Relaxed structures from a DFT study of Ar at the Σ7 (21-30)[0001] symmetric tilt grain boundary in hcp Ru

They can include metastable forms and reference structures, such as a clean host or a free molecule. Learned potentials proposed many of the starting structures, and made any amorphous part.

A periodic cell (ArRu95), relaxed in r2SCAN:
96
Lattice="10.8164 0 0 -5.4082 9.3673 0 0 0 12.787" pbc="T T T"
Ru 5.406 1.547 1.064
Ar -0.007 1.567 1.06
Ru 2.796 1.558 1.064
Ru 8.015 1.557 1.065
Ru 4.054 3.901 1.063
Ru 6.758 3.901 1.064
Ru -1.4 3.984 1.064
Ru 1.398 3.985 1.064
Ru -0.002 6.236 1.064
Ru 5.406 6.245 1.064
Ru -2.694 6.25 1.064
Ru 2.69 6.251 1.064
Ru -4.013 8.508 1.064
Ru 4.008 8.507 1.065
Ru -1.359 8.589 1.064
Ru 1.356 8.588 1.063
Ru 4.061 0.779 3.211
Ru 6.751 0.779 3.212
Ru 2.687 3.114 3.187
Ru 5.406 3.123 3.201
Ru 8.124 3.113 3.187
Ru -1.357 5.47 3.211
Ru 1.352 5.47 3.211
Ru 4.055 5.463 3.202
Ru 6.757 5.463 3.201
Ru -2.703 7.8 3.21
Ru -0.003 7.805 3.202
Ru 2.699 7.8 3.211
Ru 5.406 7.82 3.188
Ru 1.384 0.76 3.267
Ru 9.428 0.759 3.267
Ru -0.001 3.161 3.266
Ru -0.001 1.56 5.325
Ru 2.71 1.563 5.336
Ru 5.407 1.564 5.335
Ru 8.103 1.564 5.337
Ru -1.36 3.908 5.335
Ru 1.356 3.908 5.335
Ru 4.053 3.901 5.327
Ru 6.761 3.901 5.326
Ru -2.709 6.242 5.335
Ru -0.001 6.247 5.328
Ru 2.705 6.242 5.334
Ru 5.407 6.246 5.327
Ru -4.056 8.577 5.336
Ru -1.352 8.585 5.328
Ru 1.349 8.585 5.328
Ru 4.053 8.578 5.335
Ru 1.351 0.779 7.458
Ru 4.058 0.778 7.458
Ru 6.755 0.779 7.458
Ru 9.461 0.779 7.457
Ru -0.002 3.124 7.457
Ru 2.702 3.122 7.457
Ru 5.407 3.126 7.457
Ru 8.109 3.122 7.457
Ru -1.354 5.467 7.457
Ru 1.351 5.467 7.458
Ru 4.057 5.462 7.457
Ru 6.756 5.462 7.458
Ru -2.702 7.804 7.458
Ru -0.002 7.806 7.457
Ru 2.699 7.804 7.457
Ru 5.406 7.803 7.458
Ru -0.001 1.56 9.589
Ru 2.711 1.563 9.578
Ru 5.406 1.565 9.581
Ru 8.103 1.563 9.579
Ru -1.36 3.908 9.579
Ru 1.357 3.908 9.58
Ru 4.053 3.9 9.588
Ru 6.761 3.901 9.589
Ru -2.708 6.242 9.581
Ru -0.002 6.246 9.587
Ru 2.706 6.242 9.581
Ru 5.407 6.246 9.588
Ru -4.057 8.577 9.58
Ru -1.351 8.585 9.587
Ru 1.349 8.585 9.587
Ru 4.053 8.578 9.58
Ru 1.384 0.76 11.647
Ru 9.428 0.758 11.648
Ru -0.002 3.163 11.648
Ru 4.061 0.779 11.703
Ru 6.751 0.779 11.703
Ru 2.687 3.114 11.727
Ru 5.406 3.123 11.714
Ru 8.124 3.113 11.728
Ru -1.357 5.47 11.704
Ru 1.353 5.469 11.704
Ru 4.055 5.463 11.713
Ru 6.757 5.463 11.714
Ru -2.703 7.8 11.705
Ru -0.002 7.805 11.713
Ru 2.7 7.8 11.704
Ru 5.405 7.82 11.727

A periodic cell (ArRu96), relaxed in r2SCAN:
97
Lattice="10.8164 0 0 -5.4082 9.3673 0 0 0 12.787" pbc="T T T"
Ru 0.005 1.173 0.878
Ru -1.665 4.061 0.875
Ru 1.677 4.06 0.877
Ru 2.704 1.54 1.052
Ru 5.415 1.548 1.062
Ru 8.125 1.54 1.052
Ru 4.115 3.854 1.058
Ru 6.712 3.853 1.06
Ru 0.006 6.213 1.052
Ru 5.414 6.22 1.066
Ru -2.702 6.279 1.059
Ru 2.715 6.277 1.059
Ru -4.003 8.53 1.059
Ru 4.015 8.53 1.06
Ru -1.355 8.555 1.061
Ru 1.368 8.556 1.062
Ar 0.004 3.102 1.683
Ru 1.352 0.742 3.227
Ru 9.476 0.743 3.226
Ru 4.055 0.76 3.192
Ru 6.772 0.76 3.192
Ru 2.719 3.11 3.226
Ru 5.414 3.099 3.2
Ru 8.108 3.11 3.226
Ru -1.361 5.443 3.227
Ru 1.373 5.443 3.226
Ru 4.057 5.438 3.192
Ru 6.77 5.438 3.191
Ru -2.699 7.781 3.2
Ru 0.005 7.774 3.192
Ru 2.712 7.782 3.2
Ru 5.413 7.787 3.192
Ru 0.007 3.098 3.751
Ru 2.713 1.535 5.338
Ru 5.415 1.534 5.316
Ru 8.115 1.535 5.337
Ru 4.068 3.875 5.332
Ru 6.76 3.875 5.332
Ru -2.698 6.227 5.331
Ru 0.007 6.224 5.337
Ru 2.71 6.227 5.331
Ru 5.414 6.22 5.305
Ru -4.044 8.558 5.332
Ru -1.343 8.563 5.316
Ru 1.355 8.563 5.316
Ru 4.057 8.559 5.331
Ru 0.007 1.413 5.46
Ru -1.453 3.94 5.459
Ru 1.465 3.94 5.46
Ru 4.068 5.444 7.443
Ru 6.76 5.444 7.443
Ru 5.414 7.775 7.444
Ru 1.378 0.74 7.485
Ru 9.45 0.74 7.484
Ru 4.067 0.754 7.454
Ru 6.761 0.754 7.455
Ru 0.005 3.099 7.47
Ru 2.734 3.088 7.485
Ru 5.415 3.094 7.452
Ru 8.094 3.089 7.485
Ru -1.35 5.465 7.485
Ru 1.361 5.466 7.484
Ru -2.694 7.783 7.451
Ru 0.005 7.787 7.455
Ru 2.707 7.784 7.452
Ru 0.006 1.532 9.59
Ru 2.724 1.528 9.569
Ru 5.414 1.532 9.579
Ru 8.106 1.528 9.57
Ru -1.35 3.88 9.59
Ru 1.363 3.88 9.59
Ru 4.079 3.888 9.574
Ru 6.749 3.888 9.575
Ru -2.715 6.231 9.574
Ru 0.006 6.235 9.569
Ru 2.726 6.23 9.574
Ru 5.415 6.22 9.575
Ru -4.049 8.543 9.574
Ru 4.062 8.543 9.575
Ru -1.343 8.563 9.579
Ru 1.355 8.564 9.579
Ru 1.409 0.725 11.644
Ru 9.42 0.724 11.643
Ru 2.763 3.069 11.642
Ru 8.064 3.069 11.642
Ru -1.349 5.501 11.643
Ru 1.359 5.5 11.643
Ru 4.064 0.755 11.704
Ru 6.764 0.756 11.704
Ru 0.006 3.099 11.688
Ru 5.414 3.09 11.693
Ru 4.074 5.449 11.708
Ru 6.754 5.447 11.709
Ru -2.693 7.785 11.694
Ru 0.006 7.783 11.704
Ru 2.704 7.785 11.694
Ru 5.413 7.767 11.708

A periodic cell (ArRu107), relaxed in r2SCAN with the first 16 atoms held:
108
Lattice="4.2623 7.1544 0 -4.2623 7.1544 0 0 0 24.4834" pbc="T T T"
Ru 1.066 2.713 0.559
Ru -1.065 4.311 0.594
Ru 1.066 9.867 0.559
Ru -1.065 11.465 0.594
Ru -3.196 7.284 0.99
Ru 1.066 7.285 0.99
Ru -1.065 8.839 1.774
Ru 3.197 8.84 1.774
Ru 1.066 2.329 22.514
Ru 1.066 9.484 22.514
Ru -1.065 6.449 23.426
Ru 3.197 6.448 23.426
Ru 1.066 4.989 23.677
Ru 1.066 12.144 23.677
Ru -1.065 8.812 23.876
Ru 3.197 8.812 23.876
Ru 1.066 4.817 2.058
Ru 1.066 11.972 2.058
Ru -1.065 6.302 2.325
Ru 3.197 6.302 2.329
Ru 1.066 2.24 3.118
Ru 1.066 9.395 3.118
Ru -1.065 3.79 3.288
Ru -1.066 10.944 3.287
Ru -3.195 6.852 3.816
Ru 1.066 6.852 3.816
Ru -1.065 8.368 4.272
Ru 3.198 8.365 4.27
Ru 1.068 4.303 4.755
Ru 1.065 11.457 4.755
Ru -1.065 5.841 5.013
Ru 3.198 5.841 5.017
Ru -3.196 8.891 5.712
Ru 1.066 8.89 5.712
Ru -1.065 3.271 5.951
Ru -1.064 10.423 5.961
Ru -3.197 6.355 6.498
Ru 1.066 6.355 6.498
Ru -1.065 7.88 6.895
Ru 3.197 7.879 6.883
Ru 1.068 3.797 7.413
Ru 1.063 10.952 7.413
Ru -1.065 5.332 7.645
Ru -1.065 12.483 7.656
Ru -3.193 8.405 8.363
Ru 1.063 8.405 8.362
Ru -1.065 2.777 8.632
Ru -1.065 9.933 8.637
Ru -3.204 5.846 9.089
Ru 1.075 5.845 9.089
Ru -1.065 7.361 9.499
Ru 3.197 7.36 9.484
Ru 1.091 3.288 10.105
Ru 1.042 10.442 10.104
Ru -1.066 4.797 10.229
Ru -1.065 11.998 10.286
Ru -3.112 7.843 11.057
Ru 0.982 7.843 11.057
Ru -1.065 2.315 11.236
Ru -1.066 9.398 11.424
Ru -3.133 5.481 11.619
Ru 1 5.482 11.618
Ru 1.038 2.837 12.828
Ru -1.065 4.438 12.802
Ru 1.094 9.99 12.828
Ru -1.065 11.632 12.821
Ar 3.198 7.311 12.874
Ru -1.065 7.012 13.268
Ru -3.142 5.452 14.03
Ru 1.014 5.453 14.03
Ru -1.065 9.522 14.307
Ru -1.065 2.401 14.436
Ru -3.137 7.974 14.665
Ru 1.006 7.974 14.666
Ru -1.065 4.88 15.403
Ru -1.065 12.075 15.393
Ru 1.082 3.376 15.587
Ru 1.05 10.531 15.588
Ru -1.065 7.465 16.106
Ru 3.197 7.446 16.196
Ru -3.191 5.946 16.544
Ru 1.06 5.946 16.544
Ru -1.065 2.853 17.048
Ru -1.065 10.022 17.039
Ru -3.187 8.478 17.309
Ru 1.058 8.478 17.31
Ru -1.065 5.432 18.01
Ru 3.197 5.428 18.004
Ru 1.065 3.895 18.256
Ru 1.067 11.049 18.256
Ru -1.066 7.964 18.783
Ru 3.197 7.967 18.779
Ru -3.193 6.444 19.184
Ru 1.063 6.444 19.184
Ru -1.065 3.372 19.717
Ru -1.066 10.521 19.709
Ru 1.065 1.837 19.933
Ru 1.067 8.992 19.932
Ru -1.065 5.914 20.658
Ru 3.197 5.913 20.658
Ru 1.068 4.389 20.934
Ru 1.064 11.543 20.933
Ru -1.064 8.473 21.359
Ru 3.197 8.469 21.362
Ru -3.197 6.959 21.809
Ru 1.066 6.959 21.809
Ru -1.065 3.902 22.409
Ru -1.065 11.055 22.409

A periodic cell (ArRu107), relaxed in r2SCAN with the first 16 atoms held:
108
Lattice="4.2623 7.1544 0 -4.2623 7.1544 0 0 0 24.4834" pbc="T T T"
Ru 1.066 2.713 0.559
Ru -1.065 4.311 0.594
Ru 1.066 9.867 0.559
Ru -1.065 11.465 0.594
Ru -3.196 7.284 0.99
Ru 1.066 7.285 0.99
Ru -1.065 8.839 1.774
Ru 3.197 8.84 1.774
Ru 1.066 2.329 22.514
Ru 1.066 9.484 22.514
Ru -1.065 6.449 23.426
Ru 3.197 6.448 23.426
Ru 1.066 4.989 23.677
Ru 1.066 12.144 23.677
Ru -1.065 8.812 23.876
Ru 3.197 8.812 23.876
Ru 1.066 4.81 2.063
Ru 1.066 11.965 2.061
Ru -1.064 6.297 2.328
Ru 3.195 6.297 2.329
Ru 1.066 2.227 3.12
Ru 1.066 9.381 3.117
Ru -1.065 3.776 3.291
Ru -1.066 10.931 3.291
Ru -3.196 6.837 3.813
Ru 1.066 6.839 3.818
Ru -1.065 8.353 4.273
Ru 3.197 8.352 4.272
Ru 1.066 4.285 4.754
Ru 1.066 11.438 4.753
Ru -1.063 5.822 5.013
Ru 3.196 5.822 5.013
Ru -3.196 8.863 5.727
Ru 1.066 8.868 5.719
Ru -1.068 3.249 5.961
Ru -1.062 10.404 5.961
Ru -3.197 6.334 6.492
Ru 1.066 6.329 6.501
Ru -1.062 7.847 6.889
Ru 3.194 7.847 6.89
Ru 1.066 3.77 7.418
Ru 1.066 10.928 7.426
Ru -1.068 5.3 7.647
Ru -1.061 12.454 7.648
Ru -3.197 8.368 8.329
Ru 1.066 8.368 8.359
Ru -1.059 2.736 8.653
Ru -1.072 9.89 8.652
Ru -3.196 5.814 9.074
Ru 1.066 5.784 9.092
Ru -1.008 7.347 9.509
Ru 3.139 7.347 9.509
Ru 1.066 3.295 10.091
Ru 1.066 10.396 10.103
Ru -1.052 4.801 10.242
Ru -1.079 11.956 10.242
Ru 1.066 7.909 11.197
Ru -1.117 2.29 11.357
Ru -1.014 9.446 11.357
Ru 1.065 5.535 11.636
Ar -3.193 7.767 11.618
Ru 1.065 12.487 11.582
Ru -1.07 4.495 12.82
Ru 1.065 10.066 12.829
Ru -1.061 11.65 12.82
Ru 1.066 3.027 12.892
Ru -0.921 7.004 13.381
Ru 3.051 7.007 13.377
Ru 1.067 5.417 14.041
Ru -3.197 5.51 14.011
Ru -1.058 2.376 14.324
Ru -1.072 9.53 14.324
Ru -3.197 8.02 14.689
Ru 1.065 8.055 14.661
Ru -1.079 4.944 15.393
Ru -1.052 12.098 15.394
Ru 1.065 3.395 15.604
Ru 1.066 10.559 15.573
Ru -1.058 7.494 16.125
Ru 3.191 7.493 16.125
Ru -3.195 5.984 16.549
Ru 1.066 5.972 16.54
Ru -1.07 2.882 17.045
Ru -1.061 10.036 17.045
Ru -3.196 8.496 17.306
Ru 1.066 8.5 17.306
Ru -1.064 5.45 18.002
Ru 3.196 5.451 18.002
Ru 1.066 11.07 18.25
Ru 1.066 3.915 18.253
Ru -1.065 7.982 18.783
Ru 3.196 7.982 18.783
Ru -3.196 6.455 19.186
Ru 1.066 6.461 19.187
Ru -1.066 3.384 19.704
Ru -1.066 10.538 19.703
Ru 1.066 1.851 19.928
Ru 1.066 9.009 19.928
Ru -1.065 5.923 20.658
Ru 3.196 5.923 20.658
Ru 1.066 4.395 20.932
Ru 1.066 11.551 20.932
Ru -1.065 8.482 21.358
Ru 3.197 8.481 21.358
Ru -3.196 6.966 21.809
Ru 1.065 6.965 21.809
Ru -1.065 3.904 22.41
Ru -1.065 11.058 22.41

A periodic cell (ArRu107), relaxed in r2SCAN with the first 16 atoms held:
108
Lattice="4.2623 7.1544 0 -4.2623 7.1544 0 0 0 24.4834" pbc="T T T"
Ru 1.066 2.713 0.559
Ru -1.065 4.311 0.594
Ru 1.066 9.867 0.559
Ru -1.065 11.465 0.594
Ru -3.196 7.284 0.99
Ru 1.066 7.285 0.99
Ru -1.065 8.839 1.774
Ru 3.197 8.84 1.774
Ru 1.066 2.329 22.514
Ru 1.066 9.484 22.514
Ru -1.065 6.449 23.426
Ru 3.197 6.448 23.426
Ru 1.066 4.989 23.677
Ru 1.066 12.144 23.677
Ru -1.065 8.812 23.876
Ru 3.197 8.812 23.876
Ru 1.066 4.826 2.056
Ru 1.066 11.98 2.057
Ru -1.065 6.311 2.327
Ru 3.198 6.311 2.327
Ru 1.066 2.263 3.115
Ru 1.066 9.416 3.117
Ru -1.065 3.806 3.284
Ru -1.065 10.961 3.284
Ru -3.196 6.875 3.814
Ru 1.067 6.875 3.814
Ru -1.064 8.396 4.274
Ru 3.199 8.397 4.274
Ru 1.067 4.332 4.753
Ru 1.067 11.488 4.753
Ru -1.064 5.871 5.016
Ru 3.198 5.871 5.016
Ru -3.195 8.937 5.709
Ru 1.067 8.94 5.709
Ru -1.064 3.315 5.963
Ru -1.064 10.47 5.963
Ru -3.196 6.394 6.496
Ru 1.067 6.398 6.495
Ru -1.063 7.922 6.869
Ru 3.197 7.922 6.869
Ru 1.067 3.851 7.413
Ru 1.067 11.006 7.416
Ru -1.062 5.385 7.668
Ru 3.197 5.384 7.668
Ru -3.195 8.445 8.348
Ru 1.067 8.45 8.351
Ru -1.068 2.828 8.619
Ru -1.06 9.983 8.619
Ru -3.196 5.94 9.112
Ru 1.067 5.928 9.12
Ru -1.057 7.449 9.533
Ru 3.19 7.45 9.534
Ru 1.068 3.345 10.066
Ru 1.067 10.512 10.093
Ru -1.077 4.899 10.27
Ru -1.052 12.054 10.271
Ru -3.195 7.987 10.966
Ru 1.067 8.021 11
Ru -1.058 2.342 11.349
Ru -1.07 9.496 11.349
Ru 1.066 5.376 11.616
Ru -3.195 5.467 11.641
Ru -0.933 6.965 12.258
Ru 3.066 6.962 12.255
Ru 1.067 3.013 12.787
Ru -1.07 4.477 12.845
Ru 1.068 10.059 12.839
Ru -1.057 11.631 12.845
Ru 1.068 5.565 14.012
Ar -3.2 7.796 14.026
Ru -3.195 5.365 14.065
Ru -1.123 2.333 14.35
Ru -1.004 9.484 14.348
Ru 1.069 7.928 14.508
Ru -1.051 4.873 15.423
Ru -1.077 12.027 15.423
Ru 1.067 3.36 15.586
Ru 1.067 10.468 15.582
Ru -1.009 7.421 16.167
Ru 3.143 7.421 16.167
Ru -3.196 5.889 16.584
Ru 1.067 5.863 16.565
Ru -1.058 2.817 17.026
Ru -1.07 9.972 17.026
Ru -3.195 8.448 17.333
Ru 1.067 8.443 17.308
Ru -1.066 5.392 18.025
Ru 3.2 5.392 18.025
Ru 1.067 11.02 18.246
Ru 1.067 3.859 18.255
Ru -1.061 7.931 18.773
Ru 3.195 7.931 18.774
Ru -3.195 6.421 19.193
Ru 1.067 6.416 19.187
Ru -1.068 3.344 19.712
Ru -1.062 10.498 19.713
Ru 1.067 1.8 19.918
Ru 1.067 8.96 19.925
Ru -1.064 5.894 20.666
Ru 3.197 5.894 20.666
Ru 1.066 4.374 20.938
Ru 1.066 11.528 20.938
Ru -1.065 8.459 21.363
Ru 3.198 8.46 21.363
Ru -3.196 6.945 21.813
Ru 1.067 6.949 21.81
Ru -1.064 3.89 22.408
Ru -1.065 11.044 22.408

A periodic cell (ArRu107), relaxed in r2SCAN with the first 16 atoms held:
108
Lattice="4.2623 7.1544 0 -4.2623 7.1544 0 0 0 24.4834" pbc="T T T"
Ru 1.066 2.713 0.559
Ru -1.065 4.311 0.594
Ru 1.066 9.867 0.559
Ru -1.065 11.465 0.594
Ru -3.196 7.284 0.99
Ru 1.066 7.285 0.99
Ru -1.065 8.839 1.774
Ru 3.197 8.84 1.774
Ru 1.066 2.329 22.514
Ru 1.066 9.484 22.514
Ru -1.065 6.449 23.426
Ru 3.197 6.448 23.426
Ru 1.066 4.989 23.677
Ru 1.066 12.144 23.677
Ru -1.065 8.812 23.876
Ru 3.197 8.812 23.876
Ru 1.064 4.787 2.064
Ru 1.069 11.941 2.065
Ru -1.065 6.272 2.334
Ru 3.197 6.27 2.334
Ru 1.066 2.164 3.117
Ru 1.066 9.319 3.117
Ru -1.065 3.728 3.286
Ru -1.065 10.89 3.277
Ru -3.199 6.772 3.826
Ru 1.069 6.772 3.826
Ru -1.065 8.269 4.274
Ru 3.198 8.272 4.27
Ru 1.067 4.194 4.761
Ru 1.065 11.348 4.761
Ru -1.065 5.737 5.005
Ru 3.197 5.738 5.004
Ru -3.204 8.76 5.726
Ru 1.074 8.76 5.726
Ru -1.065 3.148 5.989
Ru -1.065 10.293 5.976
Ru -3.197 6.216 6.477
Ru 1.067 6.215 6.477
Ru -1.065 7.71 6.828
Ru 3.197 7.711 6.893
Ru 1.051 3.639 7.437
Ru 1.081 10.794 7.437
Ru -1.066 5.179 7.632
Ru -1.065 12.305 7.631
Ru -3.256 8.182 8.335
Ru 1.126 8.181 8.334
Ru -1.065 9.76 8.555
Ru -1.066 2.561 8.681
Ru -3.251 5.669 9.031
Ru 1.121 5.668 9.031
Ru 3.196 7.19 9.724
Ru 1.102 2.899 10.202
Ru -1.064 4.567 10.2
Ar -1.065 7.368 10.157
Ru 1.03 10.053 10.202
Ru -1.065 11.714 10.231
Ru 1.111 5.394 11.45
Ru 1.022 12.547 11.45
Ru -1.064 2.212 11.56
Ru -1.066 9.392 11.74
Ru -3.298 7.776 11.906
Ru 1.169 7.776 11.907
Ru -1.065 4.675 12.754
Ru -1.065 11.776 12.8
Ru 1.042 3.128 12.907
Ru 1.09 10.282 12.907
Ru -1.065 7.195 13.511
Ru 3.197 7.197 13.494
Ru -3.19 5.664 13.949
Ru 1.059 5.664 13.949
Ru -1.065 2.583 14.368
Ru -1.065 9.733 14.372
Ru -3.2 8.212 14.647
Ru 1.071 8.213 14.647
Ru -1.065 5.11 15.36
Ru -1.065 12.269 15.368
Ru 1.065 3.578 15.606
Ru 1.068 10.732 15.606
Ru -1.065 7.653 16.127
Ru 3.197 7.652 16.119
Ru -3.195 6.117 16.52
Ru 1.066 6.117 16.52
Ru -1.065 3.016 17.057
Ru -1.065 10.171 17.066
Ru -3.196 8.637 17.322
Ru 1.066 8.636 17.322
Ru -1.065 5.564 17.987
Ru 3.197 5.565 17.989
Ru 1.065 4.032 18.253
Ru 1.067 11.187 18.253
Ru -1.066 8.084 18.784
Ru 3.197 8.085 18.782
Ru -3.196 6.549 19.187
Ru 1.066 6.55 19.187
Ru -1.065 3.473 19.704
Ru -1.066 10.628 19.704
Ru 1.066 1.943 19.928
Ru 1.066 9.098 19.928
Ru -1.065 5.981 20.662
Ru 3.197 5.981 20.663
Ru 1.066 4.45 20.945
Ru 1.067 11.605 20.945
Ru -1.065 8.538 21.349
Ru 3.197 8.539 21.346
Ru -3.197 7.005 21.811
Ru 1.067 7.005 21.811
Ru -1.065 3.922 22.41
Ru -1.065 11.076 22.411

A periodic cell (ArRu107), relaxed in r2SCAN with the first 16 atoms held:
108
Lattice="4.2623 7.1544 0 -4.2623 7.1544 0 0 0 24.4834" pbc="T T T"
Ru 1.066 2.713 0.559
Ru -1.065 4.311 0.594
Ru 1.066 9.867 0.559
Ru -1.065 11.465 0.594
Ru -3.196 7.284 0.99
Ru 1.066 7.285 0.99
Ru -1.065 8.839 1.774
Ru 3.197 8.84 1.774
Ru 1.066 2.329 22.514
Ru 1.066 9.484 22.514
Ru -1.065 6.449 23.426
Ru 3.197 6.448 23.426
Ru 1.066 4.989 23.677
Ru 1.066 12.144 23.677
Ru -1.065 8.812 23.876
Ru 3.197 8.812 23.876
Ru 1.066 4.813 2.068
Ru 1.066 11.969 2.064
Ru -1.064 6.301 2.341
Ru 3.196 6.3 2.342
Ru 1.066 2.237 3.128
Ru 1.066 9.389 3.127
Ru -1.065 3.785 3.295
Ru -1.065 10.939 3.296
Ru -3.196 6.846 3.833
Ru 1.067 6.846 3.833
Ru -1.065 8.359 4.281
Ru 3.197 8.359 4.281
Ru 1.066 4.29 4.771
Ru 1.066 11.446 4.769
Ru -1.06 5.833 5.033
Ru 3.193 5.832 5.033
Ru -3.196 8.878 5.73
Ru 1.066 8.876 5.722
Ru -1.066 3.257 5.978
Ru -1.063 10.411 5.979
Ru -3.196 6.343 6.503
Ru 1.066 6.337 6.546
Ru -1.068 7.863 6.912
Ru 3.201 7.863 6.912
Ru 1.066 3.791 7.449
Ru 1.066 10.95 7.438
Ru -1.075 5.318 7.668
Ru -1.055 12.472 7.668
Ru -3.196 8.41 8.393
Ru 1.065 8.394 8.381
Ru -1.063 2.757 8.653
Ru -1.068 9.912 8.653
Ru 1.066 5.84 9.095
Ru -3.196 5.868 9.097
Ru -1.078 7.346 9.541
Ru 3.21 7.346 9.54
Ru 1.066 3.213 10.125
Ru 1.066 10.428 10.138
Ru -1.117 4.778 10.28
Ru -1.013 11.932 10.28
Ru 1.065 8.071 11.007
Ru -3.196 7.9 11.207
Ru -1.025 2.236 11.413
Ru -1.106 9.39 11.414
Ru -3.196 5.516 11.632
Ar 1.072 5.882 11.712
Ru -1.178 4.432 12.82
Ru 1.067 9.985 12.832
Ru -0.948 11.585 12.821
Ru 1.066 2.866 12.863
Ru -1.205 7.071 13.279
Ru 3.337 7.067 13.285
Ru 1.064 5.447 13.982
Ru -3.194 5.486 14.046
Ru -1.074 2.346 14.345
Ru -1.056 9.499 14.345
Ru -3.196 8.039 14.621
Ru 1.067 7.988 14.593
Ru -1.068 4.92 15.371
Ru -1.063 12.077 15.37
Ru 1.067 3.386 15.551
Ru 1.065 10.533 15.565
Ru -1.068 7.463 16.09
Ru 3.2 7.464 16.089
Ru -3.196 5.943 16.546
Ru 1.066 5.937 16.486
Ru -1.063 2.864 17.025
Ru -1.067 10.018 17.025
Ru -3.196 8.482 17.293
Ru 1.066 8.469 17.281
Ru -1.058 5.437 17.986
Ru 3.19 5.437 17.986
Ru 1.066 3.9 18.238
Ru 1.066 11.053 18.236
Ru -1.064 7.965 18.767
Ru 3.195 7.966 18.767
Ru -3.196 6.446 19.174
Ru 1.066 6.445 19.173
Ru -1.066 3.37 19.695
Ru -1.065 10.525 19.694
Ru 1.066 1.84 19.918
Ru 1.066 8.99 19.914
Ru -1.065 5.914 20.643
Ru 3.197 5.915 20.643
Ru 1.066 4.387 20.918
Ru 1.066 11.542 20.922
Ru -1.064 8.477 21.351
Ru 3.196 8.477 21.35
Ru -3.197 6.959 21.8
Ru 1.066 6.958 21.799
Ru -1.065 3.902 22.404
Ru -1.065 11.056 22.403

A periodic cell (ArRu107), relaxed in r2SCAN with the first 16 atoms held:
108
Lattice="4.2623 7.1544 0 -4.2623 7.1544 0 0 0 24.4834" pbc="T T T"
Ru 1.066 2.713 0.559
Ru -1.065 4.311 0.594
Ru 1.066 9.867 0.559
Ru -1.065 11.465 0.594
Ru -3.196 7.284 0.99
Ru 1.066 7.285 0.99
Ru -1.065 8.839 1.774
Ru 3.197 8.84 1.774
Ru 1.066 2.329 22.514
Ru 1.066 9.484 22.514
Ru -1.065 6.449 23.426
Ru 3.197 6.448 23.426
Ru 1.066 4.989 23.677
Ru 1.066 12.144 23.677
Ru -1.065 8.812 23.876
Ru 3.197 8.812 23.876
Ru 1.066 4.816 2.057
Ru 1.066 11.971 2.056
Ru -1.065 6.299 2.325
Ru 3.197 6.298 2.326
Ru 1.066 2.237 3.114
Ru 1.066 9.391 3.114
Ru -1.066 3.788 3.282
Ru -1.065 10.942 3.286
Ru -3.195 6.846 3.81
Ru 1.065 6.847 3.81
Ru -1.065 8.361 4.259
Ru 3.198 8.36 4.259
Ru 1.066 4.294 4.757
Ru 1.067 11.448 4.756
Ru -1.065 5.833 5.01
Ru 3.197 5.836 5.011
Ru -3.198 8.884 5.699
Ru 1.068 8.885 5.699
Ru -1.065 3.253 5.956
Ru -1.065 10.404 5.97
Ru -3.197 6.352 6.488
Ru 1.066 6.352 6.488
Ru -1.065 7.876 6.863
Ru 3.197 7.874 6.866
Ru 1.062 3.787 7.407
Ru 1.07 10.941 7.407
Ru -1.065 12.474 7.633
Ru -1.065 5.324 7.659
Ru -3.199 8.41 8.35
Ru 1.068 8.409 8.35
Ru -1.065 2.766 8.646
Ru -1.065 9.948 8.619
Ru -3.203 5.829 9.076
Ru 1.073 5.829 9.076
Ru -1.066 7.304 9.381
Ru 3.197 7.317 9.449
Ru 1.035 3.257 10.139
Ru 1.097 10.411 10.139
Ru -1.065 4.815 10.26
Ru -1.066 11.965 10.262
Ru -3.404 7.804 10.971
Ru 1.273 7.804 10.972
Ru -1.065 2.238 11.398
Ru -3.169 5.473 11.629
Ru 1.036 5.474 11.63
Ar -1.066 8.519 11.722
Ru -1.066 4.435 12.836
Ru -1.066 11.598 12.754
Ru 1.012 2.876 12.862
Ru 1.119 10.03 12.861
Ru 3.197 6.992 13.318
Ru -1.064 6.853 13.611
Ru 1.117 5.427 14.038
Ru 1.015 12.582 14.038
Ru -1.065 2.346 14.357
Ru -1.065 9.545 14.444
Ru -3.211 8.013 14.658
Ru 1.081 8.013 14.658
Ru -1.065 4.931 15.384
Ru -1.065 12.057 15.412
Ru 1.051 3.381 15.605
Ru 1.081 10.535 15.605
Ru 3.198 7.464 16.127
Ru -1.064 7.467 16.166
Ru -3.201 5.953 16.553
Ru 1.072 5.953 16.553
Ru -1.065 2.844 17.068
Ru -1.065 10.004 17.052
Ru -3.199 8.47 17.318
Ru 1.07 8.47 17.318
Ru -1.065 5.427 18.009
Ru 3.198 5.431 18.01
Ru 1.064 3.894 18.261
Ru 1.069 11.049 18.261
Ru -1.065 7.965 18.81
Ru 3.197 7.961 18.791
Ru -3.195 6.442 19.192
Ru 1.065 6.442 19.192
Ru -1.065 3.37 19.714
Ru -1.065 10.526 19.716
Ru 1.065 1.839 19.938
Ru 1.068 8.993 19.938
Ru -1.065 5.913 20.66
Ru 3.197 5.912 20.66
Ru 1.065 4.388 20.937
Ru 1.067 11.541 20.937
Ru -1.065 8.471 21.366
Ru 3.198 8.468 21.364
Ru -3.197 6.957 21.813
Ru 1.066 6.957 21.813
Ru -1.065 3.899 22.415
Ru -1.065 11.055 22.415
